First-principles data

Within r²SCAN, AlNi6Ca2Si (space group R-3) is found to have an average volume per atom of 15.7 Å^3/atom.